First-principles data

SevenNet-0 (machine-learned potential) run on wurtzite InSb (P63mc), (11-20) surface, 9.4 Å film finished: surface energy = 0.29 J/m²
DFT (r2SCAN) run on wurtzite AlN (P63mc), (10-10) surface, 10.8 Å film finished: surface energy = 2.41 J/m²
PBE+D4 run on (010)-oriented orthorhombic CCsNO surface (Pnma, orthorhombic), film 9.6 angstroms in thickness (remark: doubtful: it includes the strain energy of another functional's geometry) finished: surface energy = 0.10 J/m²
DFT (PBEsol) run on (100)-oriented tetragonal Cs2I6Pd surface (I4/mmm, tetragonal), film 13.3 angstroms in thickness finished: surface energy = 0.13 J/m²
DFT (LDA) run on (001)-oriented cubic MoSi surface (P2_13, cubic), film 4.8 angstroms in thickness (remark: doubtful: it includes the strain energy of another functional's geometry) finished: surface energy = 2.49 J/m²
DFT (PBEsol) run on InAlAsSb (R3m), (11-20) surface, 5.8 Å film (remark: doubtful: the cell's symmetry or starting geometry may have kept it from a lower structure) finished: surface energy = 0.58 J/m²
PET-OMat-S (machine-learned potential) run on (110)-oriented monoclinic CSi4 surface (C2/m, monoclinic), film 4.8 angstroms in thickness finished: surface energy = 0.87 J/m²
DFT (PBEsol) run on FeNiSi2 (Pmn21), (010) surface, 15.9 Å film (remark: doubtful) finished: surface energy = 3.11 J/m²